Computed values

formula, symmetry, system, theory, remark, result
Al_ad on Al/Zr-terminated L1_2-Al3Zr(111), -, bulk-truncated surface, r²SCAN, not checked against measurements; uses lower magnetic states in which it wasn't relaxed, effective formation energy at 300 °C relative to the stoichiometric bulk crystal 0.86 eV
RhSi, Pnma, Rh vacancy, r²SCAN, this method missed its lab check on diffusion in compounds, effective defect formation energy in the stoichiometric compound at 300 °C 2.16 eV
orthorhombic Ni2Si, Pnma, interstitial Si, r²SCAN, not checked against measurements; its lowest form is Si on Ni's site plus Ni interstitial, effective defect formation energy in the stoichiometric compound at 300 °C 4.27 eV; binding energy of the complex (> 0 is attractive) for Si on Ni's site and Ni interstitial 1.53 eV
orthorhombic CaSi, Cmcm, Ca–vacancy pair on the Si sublattice, r²SCAN, this method missed its lab check on diffusion in compounds; uses lower magnetic states in which it wasn't relaxed, effective defect formation energy in the stoichiometric compound at 300 °C 3.72 eV
nickel adatom on the Si termination of MnP-type NiSi(011), -, "non-reconstructed surface, lowest-γ termination", GGA-PBEsol, not checked against measurements, effective formation energy at 300 °C relative to the stoichiometric bulk crystal 1.09 eV
"Al adatom on OsAl(111) (CsCl prototype, Al-terminated)", -, "non-reconstructed surface, lowest-γ termination", RPBE, not checked against measurements; this ideal face wouldn't be stable in equilibrium; uses lower magnetic states in which it wasn't relaxed, effective formation energy at 300 °C relative to the stoichiometric bulk crystal -0.81 eV
Al adatom on Al-terminated A15 Mo3Al(111), -, "non-reconstructed surface, lowest-γ termination", GGA-PBEsol, not checked against measurements; this ideal face wouldn't be stable in equilibrium, effective formation energy at 300 °C relative to the stoichiometric bulk crystal -0.56 eV
aluminum vacancy defect on the (110) surface (Al termination) of C2/m-structured CuAl, -, "ideal surface cut, minimum-energy termination, setting with β = 125°", RPBE, not checked against measurements; a lower form of the defect may exist; this ideal face wouldn't be stable in equilibrium, effective formation energy at 300 °C relative to the stoichiometric bulk crystal 0.22 eV
the V vacancy on Si/V-terminated C40 VSi2(0001), -, ideal cut, RPBE, not checked against measurements; uses lower magnetic states in which it wasn't relaxed; this ideal face wouldn't be stable in equilibrium, effective formation energy at 300 °C relative to the stoichiometric bulk crystal 0.04 eV
Al3V, I4/mmm, "interstitial Al, D022 structure", RPBE, not checked against measurements, effective defect formation energy in the stoichiometric compound at 300 °C 4.70 eV
tetragonal Al3Ru2, I4/mmm, missing Ru atom, RPBE, the same calculation in r2SCAN missed its lab check on diffusion in compounds; uses lower magnetic states in which it wasn't relaxed, effective defect formation energy in the stoichiometric compound at 300 °C 1.87 eV
Ti adatom on Al-terminated L10 TiAl(001), -, "non-reconstructed surface, lowest-γ termination", RPBE, not checked against measurements; its lowest form is Ti on Al's site plus Al adatom; uses lower magnetic states in which it wasn't relaxed, effective formation energy at 300 °C relative to the stoichiometric bulk crystal 0.49 eV